Calculated properties

When Mo(CO)₆ on chlorinated monoclinic HfO₂(1̄11) with 2.3 singly coordinated (terminal) and 6.9 bridging Cl per nm² (coverage 0.76 per nm², intact) is calculated with r²SCAN+rVV10, the adsorbate net charge from Bader analysis is -0.02 e and the ΔE$_{vac}$ on adsorption is -0.06 eV.
When the intermediate in the aqueous cleavage of the Si-H bond of SiH2(GeH3)-H (a cluster model of SiGe) by F⁻ with NH4⁺ (3 further explicit waters, etchant at 1 mol/L, its parts already together, associative path; at this point: adduct) is calculated with B3LYP-D4/C-PCM, the interatomic distance r(Si-H) for the bond to the departing group is 1.488 Å, the Si–F bond distance (new bond) is 1.833 Å and the ∠(new bond, bond to LG) is 89 °.
When the metathesis reaction PtH$_{3}$F$_{3}$ + AlH$_{3}$ → PtH$_{4}$F$_{2}$ + AlH$_{2}$F in the gas phase is calculated with ωB97X-D3(BJ) (remark: a species has a lower, rearranged form), the Pt–F bond distance (reacting bond, first reactant) is 1.92 Å, the Mayer bond order (MBO) of the reactive Pt–F bond in the first reactant is 0.74 and the Hirshfeld charge of Pt in the first reactant is 0.66 e.
When lanthanum-site platinum (Pt$_{\mathrm{La}}$) in rhombohedral perovskite LaAlO$_{3}$ is calculated with r²SCAN with HSE06 band edges, the ZPL of the conduction-band-to-defect transition (initial charge state 0) is 2.70 eV, the E$_{rel}$ (e⁻ capture at q = 0) is 1.18 eV, the average phonon energy for electron capture in charge state 0 is 69 meV, the lower limit on the Huang–Rhys factor for electron capture by a center of charge 0 is 17.2, the classical barrier for electron capture by multiphonon emission at a center of charge 0 is 0.49 eV and the PL FWHM (300 K, electron capture, initial charge 0) is 0.72 eV.
We ran optB88-vdW//rev-vdW-DF2 on the reaction Ni(tmeda)Cl2* + AlH3* → Ni(tmeda)Cl* + AlH3Cl* on Al-terminated NiAl(100) (tmeda: tetramethylethylenediamine) (remark: this method puts whole depositions too far uphill) and found that its reaction energy with each species adsorbed separately is -0.17 eV.
We ran DFT-r2SCAN on Cl-doped α-Ga$_{2}$O$_{3}$ (R-3c) with 2.08% of the O sites substituted (1.3×10²¹ cm⁻³) (periodic array of neutral dopants, at the undoped r2SCAN lattice, site symmetry 2) (remark: not checked against measurements) and found that its average Cl nearest-neighbor distance is 2.292 Å, its min. NN distance of Cl is 2.213 Å, its d$_{max}$(Cl–NN) is 2.372 Å, its off-centre displacement of chlorine is 0.17 Å and its average distance from the original host atom to its nearest neighbors before substitution is 1.999 Å.
When a Zn atom (bonded to 5 O; 3.85 Å from the defect) at interstitial H (charge +1; as a hydroxyl; nearest metals Ga at 2.4 Å, Ga at 2.5 Å, Zn at 2.9 Å, In at 3.1 Å and Ga at 3.2 Å) in amorphous In-Ga-Zn oxide (In:Ga:Zn = 1:2:1) is calculated with LAK on r²SCAN geometries (remark: such values missed their lab check; a learned potential made the glass), the ⁶⁷Zn quadrupolar coupling constant C_Q is -13.4 MHz.
When substitutional tantalum (Ta$_{\mathrm{Ge}}$) in diamond-cubic Ge (space group #227) (at the measured lattice, charge -1, spin 1, about Td symmetry, nucleus: Ta with 4 Ge at 2.52 Å, part of the defect and with the most spin) is calculated with PBEsol on HSE06 geometries (remark: transition-metal guests' couplings missed their lab check; much of the isotropic part may be the PAW potential's error; the PAW potential made test molecules' isotropic parts too large; the orbital term is left out, and may be large; the isotropic part lacks core polarization), the A$_{iso}$(¹⁸¹Ta) is -33.7 MHz.
When a complex of substitutional boron and substitutional tellurium (B$_{\mathrm{Si}}$–Te$_{\mathrm{Si}}$) in c-Si (charge 0, spin 1/2, about Cs symmetry, nucleus: Si with 3 Si at 2.33 to 2.34 Å and 1 Te at 2.66 Å, with the most spin, mean of 2 alike) is calculated with DD-PBE0 on HSE06 geometries (remark: the cell is far too small for this state; sensitive to the k-mesh; the isotropic part lacks core polarization), the ²⁹Si isotropic hyperfine coupling constant is -7.59 MHz and the axial spin-dipolar term b of the ²⁹Si A-tensor (A∥ = a$_{iso}$ + 2b) is -8.32 MHz.
When a Zn atom (bonded to 3 O; 3.43 Å from the defect) at an O vacancy (charge 0; the missing O was bonded to 1 In and 3 Zn; nearest metals Zn at 1.8 Å, Zn at 1.9 Å, In at 2.2 Å, Zn at 2.8 Å and Zn at 3.4 Å) in amorphous In-Zn-O with In:Zn = 1:3 is calculated with DFT-r2SCAN (remark: such values missed their lab check; a learned potential made the glass), the ⁶⁷Zn quadrupolar coupling constant C_Q is 54.2 MHz and the quadrupolar asymmetry parameter η$_{Q}$ is 0.35.
When an ordered monolayer of the thiol C7H8S (R-SH → RS* + ½ H2, R = benzyl) on clean Mo(110) (molecules packed at 4.09 per nm², 2 to a cell) is calculated with optB88-vdW on rev-vdW-DF2 geometries (remark: not checked against measurements; noisy by about 0.05 eV), the work function of the bare surface is 4.85 eV.
We ran RPBE//rev-vdW-DF2 on the reaction O2* → 2 O* on Ru(0001) precovered with 2.9 PF3 per nm² (1.02 nm² cell) (remark: the saddle is mainly another motion than the bond's breaking) and found that its reverse activation barrier from the separately adsorbed products is 3.64 eV.
When an O atom (bonded to 2 In and 2 Zn at 1.92 to 2.18 Å) in a-InGaZnO (In:Ga:Zn = 5:1:3) (defect-free, melt-quenched sample 5) is calculated with HSE06 on r²SCAN geometries (remark: such values missed their lab check; a learned potential made the glass), the NQCC C_Q for ¹⁷O is -0.98 MHz.
When the reaction Si-O + H2S → Si-SH + H-O of one molecule with one Si-O bond in porous organosilicate glass (SiCOH) with a CH3:Si ratio of 2:3 (Si$_{27}$C$_{18}$O$_{45}$H$_{54}$ model) (cleavage of one 1.63 Å bond chosen for a low-lying product, between an attacked Si bonded to 3 O and 1 C and a leaving O bridging 2 Si at an angle of 151°) is calculated with r²SCAN on r²SCAN+rVV10 geometries (remark: the same calculation in r2SCAN+rVV10 missed its lab check on reaction energies; the glass is a bond-switching model), the ΔE$_{rxn}$ (vs. free molecule + empty glass, negative = favourable) is 0.36 eV.
We ran PBEsol (partly with r²SCAN force constants) + T-matrix on oxygen-site fluorine (F$_{\mathrm{O}}$) in alpha-Al$_{2}$O$_{3}$ (space group #167) (relaxed off-site F, interstitial–vacancy-like configuration, defect charge -1) (remark: not checked against measurements; the defect's scattering is probably a little low; a charged defect's resonance can depend on the cell's size) and found that its lowest phonon resonance frequency (sharp or broad resonance) in the scattering phase shifts is 3.0 THz.
When the band of the bend of OH bonded to two Zn (the lower in wavenumber of 2 such; one mode per cell) at the reacting site before the step O-H* + O-ZnEt* → (O)2Zn* + C2H6 (earlier: ZnEt2 binds at O-H and loses Et as C2H6) on OH-terminated amorphous InGaZnO$_{4}$ (6.9 OH nm⁻²) (lateral cell size 1.2 nm²) is calculated with r²SCAN+rVV10 (remark: such values missed their lab check in r2SCAN+rVV10; one small patch, and a learned potential made the glass; less sure, as it couples to atoms that were held), the ω$_{harm}$ is 667 cm-1 and the harmonic band position after H → D exchange is 490 cm-1.
When interstitial Fe in GaAl3P4 (space group P-43m) (an ordered alloy, with the pure elements as reservoirs) is calculated with rev-vdW-DF2 with HSE06 band edges (remark: a lower state may be missing; not checked against measurements), the defect formation enthalpy with the Fermi energy at midgap is 2.14 eV and the most stable charge state with the Fermi level at midgap is 1 e.
We ran PBEsol on r²SCAN+rVV10 geometries on a free-standing (-111) film of 6 cation layers cut from monoclinic (P21/c) Hf0.5Zr0.5O2 (Hf and Zr in alternate planes, bare, doped with 1 Ba for Hf and 1 O vacancy per 44 Å² cell, dopants in the outermost cation layer) (remark: not checked against measurements) and found that its ΔE$_{sol}$ per Ba, B1 BaO → m-HfO$_{2}$ is -1.118 eV per Ba and its E$_{vac}$ offset change vs. undoped film (dopant-side face − far face) is -1.77 eV.
We ran rev-vdW-DF2 on an ordered monolayer of the phosphonic acid C6H7O3P (R-PO(OH)2 → RPO3* + H2, R = phenyl) on bare Pt(111) (3.75 molecules per nm², 1 per cell) and found that its average number of bonds between adsorbate and surface, N$_{b}$ is 3 per molecule and its mean bonding distance between oxygen in the molecule and platinum in the surface is 2.08 Å.
When a Zn atom (with a share of the trapped electrons; neighbours O at 1.96, 1.99 and 2.08 Å; nearest metal Zn at 2.48 Å; 1.87 Å from the defect) at an O vacancy (charge 0; the missing O was bonded to 4 Zn; nearest metals Zn at 1.5 Å, Zn at 1.5 Å, Zn at 1.9 Å, Zn at 2.4 Å and Zn at 3.4 Å) in amorphous Ga-Zn oxide (Ga:Zn = 1:5) is calculated with LAK ΔSCF on r²SCAN geometries (remark: not checked against measurements; a learned potential made the glass), the Zn 2p XPS binding energy shift vs. the mean over Zn atoms in the defect-free film is 0.33 eV.
When a Mo atom (in C6MoO5; bonded to 6 C) of reacted Mo(CO)6 (split into C6MoO5 (on Al) and O (on Al)) on clean Al(111) (surface concentration Γ = 0.91 nm⁻²) is calculated with r²SCAN ΔSCF on r²SCAN+rVV10 geometries (remark: not checked against measurements; other products may be lower; less sure for a transition metal in a compound), the Mo 3d5/2 core-level shift vs. Mo bonded to 6 C in gaseous molybdenum hexacarbonyl (adsorbate-free surface work function added) is -2.80 eV, the initial-state part of the Mo 3d5/2 shift (relative to Mo bonded to 6 C in gaseous hexacarbonylmolybdenum, after adding the adsorbate-free surface's work function) is -0.84 eV and the final-state (screening) part of the Mo 3d5/2 shift (relative to Mo bonded to 6 C in gaseous hexacarbonylmolybdenum, after adding the adsorbate-free surface's work function) is -1.96 eV.
We ran r²SCAN+rVV10 on the band of the skeletal bend at N bonded to two C and Hf (mixed with the skeletal bend at Hf bonded to three N and Si; 3 modes per cell) at the reacting site after the step Si-H* + Hf(NEtMe)4 → Si-Hf(NEtMe)3* + HNEtMe on Si0.5Ge0.5(100)-(2×1), with one H on each dimer atom (1.2 nm² cell) (remark: not checked against measurements; one random arrangement of the alloy; the product may have lower forms) and found that its infrared band strength per cell for out-of-plane polarisation is 13 km/mol.
When a complex of aluminum-site hafnium and aluminum-site magnesium (Hf$_{\mathrm{Al}}$–Mg$_{\mathrm{Al}}$) in wurtzite AlN (charge +1, spin 1/2, about Cs symmetry, nucleus: N with 3 Al at 1.91 Å and 1 Mg at 2.18 Å, with the most spin) is calculated with PBEsol on HSE06 geometries, the ¹⁴N isotropic hyperfine coupling constant is 8.85 MHz, the ¹⁴N anisotropic hyperfine constant b (A∥ = a + 2b) is 18.2 MHz, the ¹⁴N quadrupole coupling constant e²qQ/h is 2.83 MHz and the site spin magnetisation (Voronoi-cell integration) is 0.390 electrons.
We ran r²SCAN-D4//ωB97X-D3(BJ) on the protonolysis reaction WCl$_{4}$F(g) + HF(g) → WCl$_{3}$F$_{2}$(g) + HCl(g) (remark: the same calculation in ωB97M-V missed its lab check on activation energies; strong spin-orbit coupling is left out) and found that its ΔH‡ (298 K, doublet path, vs. separated reactants) is -16.7 kJ/mol.
We ran ωB97M-V//ωB97X-D3(BJ) on gaseous RuCl3F (remark: a ground state's spin is unsure) and found that its ground-state multiplicity is 1.
When a complex of zirconium-site hafnium and oxygen-site nitrogen (Hf$_{\mathrm{Zr}}$–N$_{\mathrm{O}}$) in monoclinic ZrO$_{2}$ (q = +4, 3-coordinate O site, point group C1) is calculated with PBEsol at r²SCAN's lattice, the average distance between the defect N atom and 2 neighboring O atoms is 1.360 Å.
We ran DFT-r2SCAN on La/W co-substituted ZrO$_{2}$ (monoclinic, P21/c) with cation fractions of 6.25% and 3.12%, respectively (zero stress, one Zr$_{29}$La$_{2}$WO$_{64}$ special quasirandom structure (SQS)) (remark: not checked against measurements) and found that its energy referenced to the polar Pca21 structure is -28.5 meV per formula unit.
When a Si atom (bonded to 1 O at 1.66 Å, 1 Ge at 2.32 Å and 2 Si at 2.32 to 2.61 Å; 1.4 Å from the defect's centre; 0.9 Å into the Si0.5Ge0.5 from the interface) at an O vacancy (charge 0; 0.4 Å into the Si0.5Ge0.5 from the interface) in a stack of SiO$_{2}$ on strained Si$_{0.5}$Ge$_{0.5}$(001) lattice-matched in plane to Si is calculated with HSE06 ΔSCF (remark: atoms' shifts narrowly missed their lab check; one small model of the interface; the alloy is an ordered stand-in; the frozen core made Si's shifts 12% too large in test molecules), the Si 2p core-level shift (CLS) referenced to the same atom in the defect-free cell is -0.56 eV.
When a complex of gallium-site magnesium and a phosphorus-site vacancy (Mg$_{\mathrm{Ga}}$–V$_{\mathrm{P}}$) in zinc-blende GaP (charge -3, spin 1/2, about Cs symmetry, nucleus: Mg with 3 P at 2.59 to 2.64 Å and 3 Ga at 2.80 to 2.95 Å, part of the defect, 2.94 Å from the atom with the most spin) is calculated with DFT-HSE06 (remark: the isotropic part lacks core polarization), the principal value of A(²⁵Mg) with the lowest magnitude is 0.20 MHz, the intermediate-magnitude principal value of the ²⁵Mg hyperfine tensor is 2.13 MHz and the ²⁵Mg principal hyperfine coupling constant of largest magnitude is 2.55 MHz.
When the reaction Si2Cl6* → 2 SiCl3* on Si-terminated tetragonal MoSi2(112) precovered with 19.4 Mo per nm² (1.24 nm² cell) is calculated with optB88-vdW//rev-vdW-DF2 (remark: the same calculation in rev-vdW-DF2 missed its lab check on clean surfaces' barriers; the clean surface's value is doubtful; only an estimate, as no saddle converged; a reactant or product has no intact minimum; it binds differently on the clean surface), the transition-state energy relative to that on the clean surface, both referenced to the gas phase is -1.19 eV.
We ran r²SCAN+rVV10 on rev-vdW-DF2 geometries on an ordered monolayer of the sulfonic acid C18H38O3S (R-SO3H → RSO3* + ½ H2, R = octadecyl) on bare RuAl(110) surface (remark: this kind of calculation missed its lab check; r2SCAN+rVV10's magnetism here may be an artefact) and found that its packing density with the lower energy per molecule (3.19 vs. 3.99) is 3.99 molecules/nm².
When Re on Ni's site in Ni2Si (space group Pnma) (the lowest of the inequivalent sites, rich limits set by the pure elements or spontaneous vacancies, ignoring other compounds) is calculated with PBEsol on r²SCAN geometries (remark: not checked against measurements), the solution energy of Re under Ni-rich conditions, relative to bulk Re is 1.16 eV and the solution energy of Re under Si-rich conditions, relative to bulk Re is 0.22 eV.